Calculations on O on N's site next to interstitial H in wurtzite AlN (P63mc) (charge +1, spin 1/2, about Cs symmetry, nucleus: Al with 4 N at 1.88 to 1.90 Å, 4.01 Å from the atom with the most spin) with r²SCAN on HSE06 geometries (remark: this charge is never the stable one) yield a quadrupole coupling eQVzz/h of ²⁷Al of 1.90 MHz and a net spin on the atom (in its Voronoi cell) of 0.009 electrons.

Calculations on Ga on Al's site in α-Al2O3 (R-3c) (charge -1, spin 1/2, about C3 symmetry, nucleus: Al with 6 O at 1.81 to 1.99 Å, 3.67 Å from the atom with the most spin, mean of 3 alike) with r²SCAN on HSE06 geometries (remark: this charge is never the stable one) yield a quadrupole coupling eQVzz/h of ²⁷Al of -3.76 MHz and a net spin on the atom (in its Voronoi cell) of 0.002 electrons.